{"formula": "trigonal intermetallic Sc2PdAl6", "sg": "P-3m1", "xc": "HISS", "calculated band gap [eV]": 0.00}
{"formula": "rhombohedral intermetallic Nb2Fe3Co", "sg": "R-3m", "xc": "GGA-PBEsol", "lattice constant a [Å]": 4.684, "lattice constant c [Å]": 11.75, "density [g/cm³]": 9.195, "mean distance to the nearest neighbour [Å]": 2.485}
{"formula": "trigonal HfSn4S6Se4", "sg": "P3m1", "xc": "HSE06+D3(BJ)", "calculated smallest direct gap [eV]": 1.743}
{"formula": "monoclinic Au2AsPO8", "sg": "C2", "xc": "r2SCAN+D3(BJ)", "energy of formation [eV per atom]": -1.12}